Computed values

G0W0@ωB97X-D3(BJ)//ωB97X-D3(BJ) run on gaseous Hf(CF3)(OMe)3, name: trimethoxo(trifluoromethyl)hafnium (remark: not checked against measurements) finished: electron binding energy of occupied level 7, numbered downward from the highest with degenerate levels taken together = 15.6 eV, electron binding energy of occupied level 8, numbered downward from the highest with degenerate levels taken together = 15.6 eV, electron binding energy of occupied level 9, numbered downward from the highest with degenerate levels taken together = 15.7 eV, electron binding energy of occupied level 10, numbered downward from the highest with degenerate levels taken together = 16.0 eV, electron binding energy of occupied level 11, numbered downward from the highest with degenerate levels taken together = 17.8 eV, electron binding energy of occupied level 12, numbered downward from the highest with degenerate levels taken together = 18.6 eV
G0W0@ωB97X-D3(BJ)//ωB97X-D3(BJ) run on gaseous MoO2(OMe)2, name: dimethoxodioxomolybdenum (remark: not checked against measurements) finished: electron binding energy of occupied level 7, numbered downward from the highest with degenerate levels taken together = 16.0 eV, electron binding energy of occupied level 8, numbered downward from the highest with degenerate levels taken together = 16.1 eV, electron binding energy of occupied level 9, numbered downward from the highest with degenerate levels taken together = 16.2 eV, electron binding energy of occupied level 10, numbered downward from the highest with degenerate levels taken together = 16.6 eV, electron binding energy of occupied level 11, numbered downward from the highest with degenerate levels taken together = 22.7 eV, electron binding energy of occupied level 12, numbered downward from the highest with degenerate levels taken together = 27.9 eV
G0W0@ωB97X-D3(BJ)//ωB97X-D3(BJ) run on gaseous Nb(NtBu)Cl2, name: (tert-butylimido)dichloroniobium (remark: not checked against measurements) finished: electron binding energy of occupied level 7, numbered downward from the highest with degenerate levels taken together = 13.0 eV, electron binding energy of occupied level 8, numbered downward from the highest with degenerate levels taken together = 13.0 eV, electron binding energy of occupied level 9, numbered downward from the highest with degenerate levels taken together = 13.3 eV, electron binding energy of occupied level 10, numbered downward from the highest with degenerate levels taken together = 13.3 eV, electron binding energy of occupied level 11, numbered downward from the highest with degenerate levels taken together = 14.2 eV, electron binding energy of occupied level 12, numbered downward from the highest with degenerate levels taken together = 15.6 eV
G0W0@ωB97X-D3(BJ)//ωB97X-D3(BJ) run on gaseous TaCl3(NH2), name: amidotrichlorotantalum (remark: not checked against measurements) finished: electron binding energy of occupied level 7, numbered downward from the highest with degenerate levels taken together = 13.2 eV, electron binding energy of occupied level 8, numbered downward from the highest with degenerate levels taken together = 13.4 eV, electron binding energy of occupied level 9, numbered downward from the highest with degenerate levels taken together = 13.8 eV, electron binding energy of occupied level 10, numbered downward from the highest with degenerate levels taken together = 14.8 eV, electron binding energy of occupied level 11, numbered downward from the highest with degenerate levels taken together = 17.3 eV, electron binding energy of occupied level 12, numbered downward from the highest with degenerate levels taken together = 24.7 eV
G0W0@ωB97X-D3(BJ)//ωB97X-D3(BJ) run on gaseous Al(C5Me5)Me, name: methyl(pentamethylcyclopentadienyl)aluminium (remark: not checked against measurements) finished: electron binding energy of occupied level 7, numbered downward from the highest with degenerate levels taken together = 12.7 eV, electron binding energy of occupied level 8, numbered downward from the highest with degenerate levels taken together = 12.8 eV, electron binding energy of occupied level 9, numbered downward from the highest with degenerate levels taken together = 12.9 eV, electron binding energy of occupied level 10, numbered downward from the highest with degenerate levels taken together = 13.1 eV, electron binding energy of occupied level 11, numbered downward from the highest with degenerate levels taken together = 13.1 eV, electron binding energy of occupied level 12, numbered downward from the highest with degenerate levels taken together = 13.4 eV
G0W0@ωB97X-D3(BJ)//ωB97X-D3(BJ) run on gaseous B(vinyl)Cl2, name: dichloro(vinyl)borane finished: electron binding energy of occupied level 7, numbered downward from the highest with degenerate levels taken together = 14.2 eV, electron binding energy of occupied level 8, numbered downward from the highest with degenerate levels taken together = 15.4 eV, electron binding energy of occupied level 9, numbered downward from the highest with degenerate levels taken together = 16.4 eV, electron binding energy of occupied level 10, numbered downward from the highest with degenerate levels taken together = 17.3 eV, electron binding energy of occupied level 11, numbered downward from the highest with degenerate levels taken together = 20.0 eV
G0W0@ωB97X-D3(BJ)//ωB97X-D3(BJ) run on gaseous RuBr3, name: ruthenium tribromide (remark: not checked against measurements) finished: electron binding energy of occupied level 7, numbered downward from the highest with degenerate levels taken together = 10.8 eV, electron binding energy of occupied level 8, numbered downward from the highest with degenerate levels taken together = 11.2 eV, electron binding energy of occupied level 9, numbered downward from the highest with degenerate levels taken together = 11.5 eV, electron binding energy of occupied level 10, numbered downward from the highest with degenerate levels taken together = 11.6 eV, electron binding energy of occupied level 11, numbered downward from the highest with degenerate levels taken together = 11.7 eV, electron binding energy of occupied level 12, numbered downward from the highest with degenerate levels taken together = 12.0 eV
G0W0@ωB97X-D3(BJ)//ωB97X-D3(BJ) run on gaseous Ta(NtBu)Cl3, name: (tert-butylimido)trichlorotantalum (remark: not checked against measurements) finished: electron binding energy of occupied level 7, numbered downward from the highest with degenerate levels taken together = 13.4 eV, electron binding energy of occupied level 8, numbered downward from the highest with degenerate levels taken together = 13.4 eV, electron binding energy of occupied level 9, numbered downward from the highest with degenerate levels taken together = 14.0 eV, electron binding energy of occupied level 10, numbered downward from the highest with degenerate levels taken together = 14.2 eV, electron binding energy of occupied level 11, numbered downward from the highest with degenerate levels taken together = 15.5 eV, electron binding energy of occupied level 12, numbered downward from the highest with degenerate levels taken together = 15.9 eV
G0W0@ωB97X-D3(BJ)//ωB97X-D3(BJ) run on gaseous SeH(NEtMe), name: (ethylmethylamido)hydridoselenium finished: electron binding energy of occupied level 7, numbered downward from the highest with degenerate levels taken together = 13.8 eV, electron binding energy of occupied level 8, numbered downward from the highest with degenerate levels taken together = 14.8 eV, electron binding energy of occupied level 9, numbered downward from the highest with degenerate levels taken together = 15.5 eV, electron binding energy of occupied level 10, numbered downward from the highest with degenerate levels taken together = 15.9 eV, electron binding energy of occupied level 11, numbered downward from the highest with degenerate levels taken together = 16.2 eV, electron binding energy of occupied level 12, numbered downward from the highest with degenerate levels taken together = 19.3 eV
G0W0@ωB97X-D3(BJ)//ωB97X-D3(BJ) run on gaseous B2Cl4, name: diboron tetrachloride finished: electron binding energy of occupied level 7, numbered downward from the highest with degenerate levels taken together = 15.2 eV, electron binding energy of occupied level 8, numbered downward from the highest with degenerate levels taken together = 16.9 eV, electron binding energy of occupied level 9, numbered downward from the highest with degenerate levels taken together = 18.4 eV
G0W0@ωB97X-D3(BJ)//ωB97X-D3(BJ) run on gaseous MoCl2(NMe2), name: dichloro(dimethylamido)molybdenum (remark: not checked against measurements) finished: electron binding energy of occupied level 7, numbered downward from the highest with degenerate levels taken together = 11.7 eV, electron binding energy of occupied level 8, numbered downward from the highest with degenerate levels taken together = 12.3 eV, electron binding energy of occupied level 9, numbered downward from the highest with degenerate levels taken together = 12.7 eV, electron binding energy of occupied level 10, numbered downward from the highest with degenerate levels taken together = 12.8 eV, electron binding energy of occupied level 11, numbered downward from the highest with degenerate levels taken together = 12.9 eV, electron binding energy of occupied level 12, numbered downward from the highest with degenerate levels taken together = 13.1 eV
G0W0@ωB97X-D3(BJ)//ωB97X-D3(BJ) run on gaseous SiF(SH), name: fluoro(sulfanyl)silicon finished: electron binding energy of occupied level 7, numbered downward from the highest with degenerate levels taken together = 18.4 eV
G0W0@ωB97X-D3(BJ)//ωB97X-D3(BJ) run on gaseous GeMe2Br, name: bromodimethylgermanium (remark: not checked against measurements) finished: electron binding energy of occupied level 7, numbered downward from the highest with degenerate levels taken together = 11.7 eV, electron binding energy of occupied level 8, numbered downward from the highest with degenerate levels taken together = 11.7 eV, electron binding energy of occupied level 9, numbered downward from the highest with degenerate levels taken together = 14.5 eV, electron binding energy of occupied level 10, numbered downward from the highest with degenerate levels taken together = 14.8 eV, electron binding energy of occupied level 11, numbered downward from the highest with degenerate levels taken together = 16.0 eV, electron binding energy of occupied level 12, numbered downward from the highest with degenerate levels taken together = 16.6 eV
G0W0@ωB97X-D3(BJ)//ωB97X-D3(BJ) run on gaseous Si(OMe)3(dmp), name: (3-dimethylaminopropyl)trimethoxysilane finished: electron binding energy of occupied level 7, numbered downward from the highest with degenerate levels taken together = 12.1 eV, electron binding energy of occupied level 8, numbered downward from the highest with degenerate levels taken together = 12.3 eV, electron binding energy of occupied level 9, numbered downward from the highest with degenerate levels taken together = 12.8 eV, electron binding energy of occupied level 10, numbered downward from the highest with degenerate levels taken together = 13.3 eV, electron binding energy of occupied level 11, numbered downward from the highest with degenerate levels taken together = 13.7 eV, electron binding energy of occupied level 12, numbered downward from the highest with degenerate levels taken together = 14.2 eV
G0W0@ωB97X-D3(BJ)//ωB97X-D3(BJ) run on gaseous HfF4(py), name: tetrafluoro(pyridine)hafnium (remark: not checked against measurements) finished: electron binding energy of occupied level 7, numbered downward from the highest with degenerate levels taken together = 14.3 eV, electron binding energy of occupied level 8, numbered downward from the highest with degenerate levels taken together = 14.8 eV, electron binding energy of occupied level 9, numbered downward from the highest with degenerate levels taken together = 15.1 eV, electron binding energy of occupied level 10, numbered downward from the highest with degenerate levels taken together = 15.4 eV, electron binding energy of occupied level 11, numbered downward from the highest with degenerate levels taken together = 15.7 eV, electron binding energy of occupied level 12, numbered downward from the highest with degenerate levels taken together = 16.1 eV
G0W0@ωB97X-D3(BJ)//ωB97X-D3(BJ) run on gaseous BCl2(NCO), name: dichloro(isocyanato)borane finished: electron binding energy of occupied level 7, numbered downward from the highest with degenerate levels taken together = 15.3 eV, electron binding energy of occupied level 8, numbered downward from the highest with degenerate levels taken together = 16.6 eV, electron binding energy of occupied level 9, numbered downward from the highest with degenerate levels taken together = 17.0 eV, electron binding energy of occupied level 10, numbered downward from the highest with degenerate levels taken together = 18.2 eV